First-principles data

[r²SCAN and r²SCAN+rVV10] AgZn2InTe4 in I-42m, tetragonal: ε_∞ = 8.69, lattice contribution to the static dielectric constant = 2.51, index of refraction (n) = 2.95, optical birefringence = 0.015, electronic zero-frequency reflectivity R(0) = 0.244, electronic polarizability = 42.1 Å³ per formula unit
[DFT-HSE06] RuGa2 in Fddd, orthorhombic: ε_∞ = 22.6, index of refraction (n) = 4.76, optical birefringence = 0.791, electronic zero-frequency reflectivity R(0) = 0.426, electronic polarizability = 8.80 Å³ per formula unit
[DFT-HSE06] BaAgAs in P63/mmc: ε_∞ = 11.1, index of refraction (n) = 3.33, optical birefringence = 0.725, electronic zero-frequency reflectivity R(0) = 0.289, electronic polarizability = 15.1 Å³ per formula unit
[DFT-HSE06] NaCaIrH6 in F-43m: ε_∞ = 3.58, index of refraction (n) = 1.89, optical birefringence = 0.000, electronic zero-frequency reflectivity R(0) = 0.095, electronic polarizability = 10.2 Å³ per formula unit